{"formula": "orthorhombic CsRbO2", "sg": "Imm2, #44", "xc": "r2SCAN", "formation energy per atom [eV/atom]": -1.2}
{"formula": "rhombohedral Te2As2S", "sg": "R-3m, #166", "xc": "HSE06+D3(BJ)", "theoretical minimum direct energy gap [eV]": 0.917}
{"formula": "orthorhombic ScWN3", "sg": "Pmc21, #26", "xc": "PBEsol", "formation energy per atom [eV/atom]": -1.0}
{"formula": "cubic HfCo2In", "sg": "Fm-3m, #225", "xc": "LDA", "magnetic moment [Bohr magnetons per atom]": 0.2}
{"formula": "tetragonal Al5P2As3", "sg": "I-4m2, #119", "xc": "vdW-DF2", "remark": "doubtful", "effective mass of electrons [mₑ]": 0.12}
{"formula": "tetragonal TiPtCuZn", "sg": "I-4m2, #119", "xc": "r2SCAN", "electronic density of states near the Fermi level (within about 0.2 eV) [states/eV per atom]": 0.702, "avg. Fermi velocity vF [10⁵ m/s]": 3.394, "polarization-averaged intraband plasma energy [eV]": 4.057, "c-axis Drude plasma frequency [eV]": 4.030, "orientation-averaged ρλ product [10⁻¹⁶ Ω m²]": 11.00, "basal-plane resistivity scaling figure of merit (ρ0λ) [10⁻¹⁶ Ω m²]": 10.92}
{"formula": "rhombohedral Nb2GaC", "sg": "R-3m, #166", "xc": "PBEsol", "electronic density of states near the Fermi level (within about 0.2 eV) [states/eV per atom]": 0.437, "avg. Fermi velocity vF [10⁵ m/s]": 4.879, "polarization-averaged intraband plasma energy [eV]": 4.895, "in-plane Drude plasma frequency [eV]": 4.894, "c-axis Drude plasma frequency [eV]": 4.896, "orientation-averaged ρλ product [10⁻¹⁶ Ω m²]": 11.79}
{"formula": "cubic Rb3InH6", "sg": "Fm-3m, #225", "xc": "PBEsol", "harmonic average of the effective mass of holes over crystal directions [mₑ]": 1.677, "G_VRH [GPa]": 3.77, "aggregate Young's modulus Y (VRH) [GPa]": 10.63, "elastic constant C11 [GPa]": 39.60, "elastic constant C12 [GPa]": 10.15}
{"formula": "hexagonal ScTi5", "sg": "P-62m, #189", "xc": "PBEsol", "softest optical mode frequency at q = 0 (negative if unstable) [cm^-1]": 139.3, "phonon-limited basal-plane resistivity at 300 K [μΩ-cm]": 56.69, "phonon-limited resistivity along the c axis at 300 K [μΩ-cm]": 92.50, "electron-phonon coupling constant λ": 0.474, "mean free path of electrons at 300 K [nm]": 3.022}
{"formula": "trigonal BeHg2ZnS4", "sg": "P3m1, #156", "xc": "PBEsol", "elastic constant C13 [GPa]": 51.93, "elastic constant C33 [GPa]": 156.4, "elastic constant C44 [GPa]": 20.76, "ν_VRH": 0.348, "polycrystalline longitudinal sound velocity [km s⁻¹]": 4.023, "isotropic aggregate VS [km s⁻¹]": 1.942}
{"formula": "orthorhombic TaPd3", "sg": "Fmmm, #69", "xc": "HSE06", "electronic density of states near the Fermi level (within about 0.4 eV) [states/eV per atom]": 0.269}
{"formula": "Rb2KPdCl5F", "sg": "Cm", "xc": "PBEsol", "remark": "doubtful: the average over energy may be far from the value at the Fermi level itself, and can even change the other way", "electronic density of states near the Fermi level (within about 0.2 eV) [states/eV per atom]": 0.512}
{"formula": "monoclinic KNa2PO3S", "sg": "Cm, #8", "case": "ε_biax = -0.5% in the (001) plane", "xc": "r2SCAN", "maximum distance from O to its first-shell neighbors [Å]": 1.536, "ε⊥ (normal to the (001) plane) [%]": 0.324}
{"formula": "monoclinic Sc3In2N5", "sg": "C2/m, #12", "xc": "r2SCAN", "mean atomic volume [Å³ per atom]": 12}
{"formula": "rhombohedral Cd4SSe2Te", "sg": "R3m, #160", "case": "ε_biax = +2% in the (10-10) plane", "xc": "Stillinger-Weber (force field)", "mean atomic volume [Å³ per atom]": 29}
{"formula": "trigonal Sc3InY2N6", "sg": "P3m1, #156", "xc": "evGW0@PBEsol", "theoretical energy gap [eV]": 1.2}
{"formula": "tetragonal Pd5InAs", "sg": "P4/mmm, #123", "xc": "r2SCAN", "mean atomic volume [Å³ per atom]": 16}
{"formula": "tetragonal MgPbC4N4S4", "sg": "I-4, #82", "xc": "r²SCAN+rVV10+SOC", "mean atomic volume [Å³ per atom]": 19}
{"formula": "trigonal Cu2In3", "sg": "P-3m1, #164", "xc": "WC", "formation energy per atom [eV/atom]": 0.1}
{"formula": "cubic Ni2In", "sg": "Fd-3m, #227", "case": "lattice fixed to that of Cu2In", "xc": "r2SCAN", "softest optical mode frequency at q = 0 (negative if unstable) [cm^-1]": 73.36}
{"formula": "tetragonal Y3Au2Ag", "sg": "P4/mmm, #123", "xc": "WC", "electronic density of states near the Fermi level (within about 0.2 eV) [states/eV per atom]": 0.593}
{"formula": "rhombohedral Sc3In3BN7", "sg": "R3m, #160", "xc": "r2SCAN", "formation energy per atom [eV/atom]": -0.6}
{"formula": "orthorhombic AuPt3", "sg": "Pmmm, #47", "xc": "LDA", "remark": "doubtful: it includes the strain energy of another functional's geometry", "formation energy per atom [eV/atom]": 0.1}
{"formula": "cubic ScAuCo4", "sg": "F-43m, #216", "xc": "HSE06", "electronic density of states near the Fermi level (within about 0.2 eV) [states/eV per atom]": 0.369, "spin polarization P close to the Fermi level [%]": -41.54, "highest spin magnetic moment among all atomic sites [Bohr magnetons]": 1.955}